Calculated properties

rev-vdW-DF2 gives cyclo[CH2CH2CH2CHCH] adsorbed on Ru(0001) a shortest C–Ru bond length between adsorbate and surface of 2.19 Å, a shortest H–Ru bond length between adsorbate and surface of 1.91 Å, a C–H bond length in the adsorbate of 1.16 Å and a longest C–C bond in the adsorbed species of 1.54 Å.